DFT results

The removal of one surface atom as AsCl3(g) on initially unpassivated GaAs(110) with chlorine adsorbed to an areal density of 5.9 atoms/nm² (surface area of 1.35 nm² per cell) was studied in r2SCAN+rVV10 (remark: not checked against measurements; a rebuilt layer, which a real surface needn't reach; an upper bound), where its removal energy (at the easiest site found, with any ligands taken from the surface) equals 5.55 eV.